Ti$_{3}$TaCo$_{8}$ (R3m), neutral Co monovacancy (V$_{Co}$) (site 1 of 4), 36-atom cell, chemical potentials of the pure elements; PBEsol; formation energy 2.01 eV
BaSr$_{2}$Cu (R3m), neutral Sr monovacancy (V$_{Sr}$) (site 2 of 2), 28-atom cell, chemical potentials of the pure elements; SOGGA11 (remark: doubtful: it includes the strain energy of another functional's geometry); formation energy -0.09 eV
Sr$_{2}$Ir$_{4}$InGe$_{3}$ (P-4m2), neutral Ir monovacancy (V$_{Ir}$) (site 2 of 3), 30-atom cell, chemical potentials of the pure elements; r²SCAN+SOC (remark: doubtful: it includes the strain energy of another functional's geometry); formation energy 1.31 eV
Cu$_{4}$GaGe (C2/m), neutral Ga monovacancy (V$_{Ga}$), 24-atom cell, chemical potentials of the pure elements; PBEsol; formation energy 1.58 eV
Hf$_{2}$NbPd$_{9}$ (P4/mmm), neutral Nb antisite on the Pd site (Nb$_{Pd}$) (site 2 of 4), 24-atom cell, chemical potentials of the pure elements; PET-OMat-S (machine-learned potential); formation energy 2.38 eV
Hg$_{6}$SeTe$_{5}$ (Pm), neutral Te monovacancy (V$_{Te}$) (site 2 of 5), 24-atom cell, chemical potentials of the pure elements; HSE06 (remark: doubtful: it includes the strain energy of another functional's geometry); formation energy 1.44 eV
Sr$_{2}$Au$_{3}$AgGa$_{4}$ (P-4m2), neutral Au monovacancy (V$_{Au}$) (5-fold site), 30-atom cell, chemical potentials of the pure elements; r²SCAN+rVV10; formation energy 1.75 eV
GeSi$_{2}$ (I4$_{1}$/amd), neutral Si antisite on the Ge site (Si$_{Ge}$), 30-atom simulation cell, Ge-rich chemical potentials; HSE06 (remark: doubtful: it includes the strain energy of another functional's geometry); formation energy -0.05 eV
ZrTaSn$_{2}$Se$_{8}$ (P2/m), neutral Zr self-interstitial (Zr$_{i}$), 36-atom cell, chemical potentials of the pure elements; r²SCAN+D3(BJ)+SOC (remark: doubtful: it includes the strain energy of another functional's geometry); formation energy -2.56 eV
Ba$_{2}$Cu$_{4}$SnGe$_{3}$ (P-4m2), neutral Cu antisite on the Ge site (Cu$_{Ge}$) (4-fold site), 30-atom cell, chemical potentials of the pure elements; PET-OMat-S (machine-learned potential); formation energy 0.76 eV
CdZn$_{4}$SeTe$_{4}$ (Cm), neutral Te monovacancy (V$_{Te}$) (site 1 of 4), 30-atom cell, chemical potentials of the pure elements; r2SCAN; formation energy 3.12 eV
InAlB$_{2}$P$_{4}$ (Pmm2), neutral P monovacancy (V$_{P}$) (site 1 of 3), 32-atom cell, chemical potentials of the pure elements; PBEsol; formation energy 2.32 eV